With ωB97M-V/SMD//B3LYP-D4, we obtain for the fourth transition state in the aqueous cleavage of the Hf-N bond of Hf(OH)3-NHHf(OH)3 (a cluster model of the oxidised surface of a nitride of Hf) by H2O2 (keeping its O-O bond) (3 further explicit waters, etchant at 1 mol/L, a path on which the metal first binds the new group; at this point: Hf-N breaks) a Hf–N(leaving group) Wiberg bond index of 0.06, an intrinsic atomic orbital partial charge on the central hafnium atom of 1.73 e and an IAO atomic charge on the departing N atom of -0.97 e.

With ωB97M-V/SMD//B3LYP-D4, we obtain for the first intermediate in the aqueous cleavage of the Hf-N bond of HfF3-NH2 (a cluster model of the oxidised surface of a nitride of Hf) by H2O2 (keeping its O-O bond) (3 further explicit waters, etchant at 1 mol/L, a path on which the metal first binds the new group; at this point: with the bond whole and a new group other than water on the metal) a Hf–N(leaving group) Wiberg bond index of 0.34, an intrinsic atomic orbital partial charge on the central hafnium atom of 1.86 e and an IAO atomic charge on the departing N atom of -0.81 e.